YMgPt4Si2 (Amm2) by DFT (r2SCAN) => states at the Fermi level per eV per atom of its element (Y 4d) 0.42, states at the Fermi level per eV per atom of its element (Pt 5d) 0.17, states at the Fermi level per eV per atom of its element (Si 3p) 0.32
LaAu6Ga4 (P-6m2) by DFT (r2SCAN) => states at the Fermi level per eV per atom of its element (La 5d) 0.85, states at the Fermi level per eV per atom of its element (La 4f) 0.089, states at the Fermi level per eV per atom of its element (Au 5d) 0.10, states at the Fermi level per eV per atom of its element (Ga 4s) 0.074, states at the Fermi level per eV per atom of its element (Ga 4p) 0.36
La4P3Se (Cmmm) by r²SCAN+rVV10 => states at the Fermi level per eV per atom of its element (La 5d) 0.37, states at the Fermi level per eV per atom of its element (La 4f) 0.050, states at the Fermi level per eV per atom of its element (P 3p) 0.061, states at the Fermi level per eV per atom of its element (Se 4p) 0.040
Ta4AuC2P (P-6m2) by DFT (r2SCAN) => states at the Fermi level per eV per atom of its element (Ta 5d) 0.52, states at the Fermi level per eV per atom of its element (Au 5d) 0.17, states at the Fermi level per eV per atom of its element (C 2p) 0.093, states at the Fermi level per eV per atom of its element (P 3p) 0.12
Ba2Au4InGa3 (P-4m2) by DFT (r2SCAN) => states at the Fermi level per eV per atom of its element (Ba 5d) 0.71, states at the Fermi level per eV per atom of its element (Au 5d) 0.10, states at the Fermi level per eV per atom of its element (In 5s) 0.046, states at the Fermi level per eV per atom of its element (In 5p) 0.59, states at the Fermi level per eV per atom of its element (Ga 4s) 0.058, states at the Fermi level per eV per atom of its element (Ga 4p) 0.79
Sc6Sn2CN (P4/mmm) by DFT (r2SCAN) => states at the Fermi level per eV per atom of its element (Sc 3d) 0.83, states at the Fermi level per eV per atom of its element (Sn 5s) 0.001, states at the Fermi level per eV per atom of its element (Sn 5p) 0.017, states at the Fermi level per eV per atom of its element (C 2p) 0.035, states at the Fermi level per eV per atom of its element (N 2p) 0.035
Ti6RhBi2 (P-62m) by DFT (r2SCAN) => states at the Fermi level per eV per atom of its element (Ti 3d) 0.59, states at the Fermi level per eV per atom of its element (Rh 4d) 0.18, states at the Fermi level per eV per atom of its element (Bi 6s) 0.003, states at the Fermi level per eV per atom of its element (Bi 6p) 0.038
YPd5Au2 (I4/mmm) by DFT (r2SCAN) => states at the Fermi level per eV per atom of its element (Y 4d) 0.24, states at the Fermi level per eV per atom of its element (Pd 4d) 0.29, states at the Fermi level per eV per atom of its element (Au 5d) 0.13
NbZnGaAl (I-4m2) by DFT (r2SCAN) => states at the Fermi level per eV per atom of its element (Nb 4d) 0.89, states at the Fermi level per eV per atom of its element (Zn 3d) 0.018, states at the Fermi level per eV per atom of its element (Ga 4s) 0.014, states at the Fermi level per eV per atom of its element (Ga 4p) 0.055, states at the Fermi level per eV per atom of its element (Al 3p) 0.27
Ni6AlSi (P4/mmm) by DFT (r2SCAN) => states at the Fermi level per eV per atom of its element (Ni 3d) 0.71, states at the Fermi level per eV per atom of its element (Al 3p) 0.19, states at the Fermi level per eV per atom of its element (Si 3p) 0.21
NbMoSi (Pnma) by DFT (r2SCAN) => states at the Fermi level per eV per atom of its element (Nb 4d) 0.87, states at the Fermi level per eV per atom of its element (Mo 4d) 0.94, states at the Fermi level per eV per atom of its element (Si 3p) 0.099
Co2FeSe4 (C2/m) by DFT (r2SCAN) => states at the Fermi level per eV per atom of its element (Co 3d) 0.30, states at the Fermi level per eV per atom of its element (Fe 3d) 0.50, states at the Fermi level per eV per atom of its element (Se 4p) 0.17
Zr2Nb3W (R-3m) by DFT (r2SCAN) => states at the Fermi level per eV per atom of its element (Zr 4d) 1.49, states at the Fermi level per eV per atom of its element (Nb 4d) 1.34, states at the Fermi level per eV per atom of its element (W 5d) 0.75
MgPtP (Pmc2_1) by DFT (r2SCAN) => states at the Fermi level per eV per atom of its element (Pt 5d) 0.12, states at the Fermi level per eV per atom of its element (P 3p) 0.22
ScNiB4 (Pbam) by DFT (r2SCAN) => states at the Fermi level per eV per atom of its element (Sc 3d) 0.39, states at the Fermi level per eV per atom of its element (Ni 3d) 0.65, states at the Fermi level per eV per atom of its element (B 2p) 0.16
GaBi (P4/nmm) by r²SCAN+rVV10 => states at the Fermi level per eV per atom of its element (Ga 4s) 0.13, states at the Fermi level per eV per atom of its element (Ga 4p) 0.25, states at the Fermi level per eV per atom of its element (Bi 6s) 0.015, states at the Fermi level per eV per atom of its element (Bi 6p) 0.53